Computed values

a-SiO2 with OH coverage of 4.1 nm⁻², Si atom (bonded to 2 F, and to O of the surface) of intact adsorbed SiF2, surface coverage 0.69 nm⁻²
functional: HSE06 ΔSCF on r²SCAN+rVV10 geometries
remark: its lab check passed, but had no case like this; one small patch, and a learned potential made the glass; the surface is metastable, as it has a lower form; at best metastable, as a reacted form is lower
core-level Si 2p3/2 binding energy (from the vacuum level of the adsorbate-free surface, calibrated to one measured line): 108.12 eV
core-level Si 2p3/2 binding-energy shift (relative to the substrate's own line): -0.79 eV

Si(100)-(2×1), with one H on each dimer atom, surface Si atom (bonded to 3 Si, and to Hf of the adsorbate; 0.1 Å above the adsorbate-free surface's top heavy atom) beside the adsorbed product of the step Si-H* + Hf(OMe)4 → Si-Hf(OMe)3* + MeOH, coverage 0.85 per nm²
functional: PBEsol ΔSCF on r²SCAN+rVV10 geometries
remark: its lab check passed, but had no case like this; the product may have lower forms
core-level Si 2p3/2 binding energy (from the vacuum level of the adsorbate-free surface, calibrated to one measured line): 103.68 eV
core-level Si 2p3/2 binding-energy shift (relative to the substrate's own line): -0.31 eV

amorphous InGaZnO4 with 6.9 OH per nm², Si atom (in ClHSi; bonded to H and Cl, and to 2 O of the surface) of the adsorbed product of the step O-H* + O-SiHCl2* → (O)2SiHCl* + HCl (earlier: SiHCl3 binds at O-H and loses Cl as HCl), coverage 0.86 per nm²
functional: PBEsol ΔSCF on r²SCAN+rVV10 geometries
remark: its lab check passed, but had no case like this; one small patch, and a learned potential made the glass; the surface is metastable, as it has a lower form; the product may have lower forms
core-level Si 2p3/2 binding energy (from the vacuum level of the adsorbate-free surface, calibrated to one measured line): 106.66 eV

hydroxyl-covered (0001) face of alpha-Al2O3 bearing 15.3 bridged OH groups per square nanometre, Si atom (bonded to 4 F, and to O of the surface) of intact adsorbed SiF4, surface coverage 0.73 nm⁻²
functional: HSE06 ΔSCF on r²SCAN+rVV10 geometries
remark: its lab check passed, but had no case like this; a bond of the surface opens
core-level Si 2p3/2 binding energy (from the vacuum level of the adsorbate-free surface, calibrated to one measured line): 108.41 eV